Computed values

Formula	System	Functional	Remark	Shortest Cl–Mo distance between the molecule and the surface (Cl in the molecule, Mo in the surface) [Å]	Smallest adsorbate–substrate Mo–Mo separation [Å]	Elevation of the precursor's Mo above the highest non-hydrogen atom of the undisturbed layer [Å]	sum of the Bader net atomic charges over the adsorbed molecule [e]
bare Mo(110)	MoCl5 adsorbed on a full inhibitor layer of diethyl disulfide (bound by Et2S2 → 2 C2H5S*; 2.6 per nm²), less one molecule per cell,, 1.54 nm² cell	r2SCAN+rVV10	the inhibitors move aside, over an unknown barrier	2.45	2.57	-1.7	-1.98